DFT results

* MgNiP2O7 (space group Cc): r2SCAN+U bulk modulus 115 GPa
* CdCs₃GaO₄ (space group P2₁2₁2₁): r2SCAN meta-GGA bulk modulus 33 GPa
* Ir₃Si₂ (space group R-3c): r2SCAN meta-GGA bulk modulus 235 GPa
* Cl₄Cu₇S₃ (space group R3): r2SCAN meta-GGA bulk modulus 58 GPa
* B2P2O7F2 (space group P-1): r2SCAN meta-GGA bulk modulus 37 GPa
* ordered GaAs₀.₇₅P₀.₂₅ (space group P-43m): r2SCAN meta-GGA bulk modulus 76 GPa
* O₁₆Sn₇Ti (space group Cmmm): r2SCAN meta-GGA bulk modulus 211 GPa
* LuNa₂S₂ (space group P-3m1): r2SCAN+rVV10 bulk modulus 29 GPa